DFT results

With SOGGA, we obtain for the (11-20) surface of YSc2S3 in P-3m1 (7.4 Å film) a work function of 2.9 eV.
With PBEsol+SOC, we obtain for the (100) FeLaRuSi₂ surface in I-4m2 (4.1 Å thick) a work function of 4.1 eV.
Calculations on the (010) surface of BaMg5Ga2 in Immm (12.2 Å film) with r2SCAN yield a work function of 3.2 eV.
With PBEsol, we obtain for the (110) In₄MnRh₅ surface in P4/mmm (8.9 Å thick) a work function of 4.7 eV.
Calculations on the (001) Ca₂MnN₃ surface in P-1 (11.5 Å thick) with PBEsol yield a work function of 2.9 eV.
Calculations on the (100) AgRhTe₄ surface in P2/m (10.2 Å thick) with MVS yield a work function of 5.5 eV.
With r2SCAN, we obtain for the (11-20) Ga₂NiRh₃ surface in P-3m1 (8.4 Å thick) a work function of 4.8 eV.
Calculations on the (100) AuIn₂Ni₂ surface in P4/mbm (6.9 Å thick) with vdW-DF3-opt2 yield a work function of 4.5 eV.
Calculations on a (100) film of LaTaGe (about 8 Å thick (on the ordered crystal's own axes), with Y for the outermost La) with HSE06 (remark: doubtful: this k-mesh is coarse for a metal) yield a work function of 3.8 eV.
With PBEsol, we obtain for the (100) Ge₂PdRuSr surface in I-4m2 (4.2 Å thick) a work function of 3.9 eV.
With HISS, we obtain for the (110) CoIrSc₂ surface in Fm-3m (8.9 Å thick) (remark: doubtful) a work function of 3.8 eV.
With r²SCAN+rVV10, we obtain for the (0001) surface of RuIr2Co2 in R-3m (10.5 Å film) a work function of 5.6 eV.
Calculations on the (110) Ir₅Ru surface in P4/mmm (7.6 Å thick) with mBEEF yield a work function of 5.7 eV.
Calculations on the (010) Au₂PdSn₄ surface in C2/m (6.3 Å thick) with r2SCAN yield a work function of 4.4 eV.
With optB88-vdW, we obtain for the (10-10) surface of La6AlSb2 in P-62m (22.0 Å film) a work function of 2.9 eV.
With optPBE-vdW, we obtain for the (100) Co₃Mo surface in Pmmn (8.0 Å thick) a work function of 5.1 eV.